Calculated properties

According to r2SCAN+rVV10, Na2ZnGeBr6 (R3) has a Zn–Br nearest-neighbor distance of 2.33 angstrom, a Ge–Br nearest-neighbor distance of 2.55 angstrom and a Na–Br nearest-neighbor distance of 2.90 angstrom.